crystal, space group, method, remark, elastic tensor component C44 [GPa], isotropic Poisson ratio (VRH), polycrystalline longitudinal sound velocity [km/s], "speed of sound (shear waves, polycrystal) [km/s]", Debye temperature from elastic constants [K]
Ag4LiSc5, P4/mmm, MACE-MPA-0 (machine-learned potential), -, 39.56, 0.281, 4.280, 2.361, 286.3
ordered Mg0.5Zn0.5Se, I-42d, SevenNet-0 (machine-learned potential), -, 27.80, 0.332, 4.346, 2.181, 248.1
Ag6CaGa2, P4/mmm, MACE-MPA-0 (machine-learned potential), doubtful: it relaxed to a cell whose proportions differ from the given one's by over 8%, 30.42, 0.365, 3.228, 1.486, 183.7
Ag2RbSe2Tl, P-3m1, PET-OMat-S (machine-learned potential), -, 11.27, 0.296, 2.703, 1.456, 157.4